Calculated properties

Within PBEsol ΔSCF on r2SCAN+rVV10 geometries, a Hf atom (bonded to 4 N, and to O of the surface) of intact adsorbed Hf(NMe2)4 on Ru(0001)-(2×2) with 0.25 ML of O in hcp sites (surface coverage 0.99 nm⁻²) (remark: not checked against measurements; less sure for a transition metal in a compound) is found to have a core-level Hf 4f7/2 binding-energy shift (relative to Hf bonded to 4 N in gaseous Hf(NMe2)4, after adding the adsorbate-free surface's work function) of 0.41 eV.
Within HSE06 ΔSCF on r2SCAN+rVV10 geometries, a surface Hf atom (bonded to 6 O, and to O of the adsorbate; 1.6 Å below the adsorbate-free surface's top heavy atom; one of 2 alike) beside intact adsorbed RuO4 on monoclinic HfO<sub>2</sub>(-111) hydroxylated to 2.3 bridged and 2.3 terminal OH groups/nm² (surface coverage 0.76 nm⁻²) (remark: its lab check passed, but had no case like this; less sure for a transition metal in a compound) is found to have a core-level Hf 4f7/2 binding-energy shift (relative to the substrate's own line) of -0.02 eV.
Within HSE06 ΔSCF on r2SCAN+rVV10 geometries, a Hf atom (in HfI3; bonded to 3 I, and to O of the surface) of reacted HfI4 (split into HfI3 (on O) and I (on Si)) on amorphous SiO<sub>2</sub> with a surface Si-CH<sub>3</sub> density of 4.1 nm⁻² (surface coverage 0.69 nm⁻²) (remark: not checked against measurements; one small patch, and a learned potential made the glass; other products may be lower; less sure for a transition metal in a compound) is found to have a core-level Hf 4f7/2 binding-energy shift (relative to Hf bonded to 4 I in gaseous HfI4) of -1.18 eV.
A Hf atom (bonded to 4 Cl, and to 3 O of the surface) of intact adsorbed HfCl4 on bare α-Al2O3(0001) (coverage 0.73 per nm²) was studied in r2SCAN ΔSCF on r2SCAN+rVV10 geometries (remark: not checked against measurements; at best metastable, as a reacted form is lower; less sure for a transition metal in a compound), where its core-level Hf 4f7/2 binding-energy shift (relative to Hf bonded to 4 Cl in gaseous HfCl4) equals -1.42 eV, its initial-state part of the Hf 4f7/2 shift (relative to Hf bonded to 4 Cl in gaseous HfCl4) equals -0.31 eV and its final-state (screening) part of the Hf 4f7/2 shift (relative to Hf bonded to 4 Cl in gaseous HfCl4) equals -1.11 eV.